We ran r2SCAN meta-GGA on the (111) face of potassium hexachloropalladate(IV) (K₂PdCl₆) (Fm-3m, cubic) (11.5 Å film) and found that its ionization energy is 7.20 eV.
We ran HSE06@PBE on the (0001) face of alpha-quartz germanium dioxide (P3₂21, trigonal) (5.8 Å film) and found that its ionization energy is 9.60 eV.
We ran HSE06@PBE on the (100) face of InGa₂PAs₂ (I-4m2, tetragonal) (4.0 Å film) and found that its ionization energy is 5.37 eV.
When the (11-20) face of Al₂PAs (P3m1, trigonal) (6.0 Å film) is calculated with DFT (PBEsol), the ionization energy is 5.59 eV.
We ran r2SCAN meta-GGA on Hf substituting for V (site 2 of 2) in a sheet of V2MoO8 (1 in 6) (remark: doubtful) and found that its ionization energy is 8.82 eV.
When the (11-20) face of In₂GaAs₃ (P3m1, trigonal) (10.7 Å film) is calculated with r2SCAN meta-GGA, the ionization energy is 5.12 eV.
When the (001) face of MgTiN₂ (Pnma, orthorhombic) (3.6 Å film) is calculated with PBE+rVV10L, the ionization energy is 4.70 eV.
When the (010) face of PtPdSe₄ (P2₁/c, monoclinic) (11.8 Å film) is calculated with DFT (PBE), the ionization energy is 4.52 eV.